1. Si migration along the Si⁰-Si³⁺-O path at the Si(111)/SiO2 interface under -2.0% strain (model A, entry 45, Si-Si bond length 2.36 Å, Si-O-Si bond angle 141°): r²SCAN (CP2K, relaxed) formation energy E_f relative to the atom in bulk crystalline Si 4.27 eV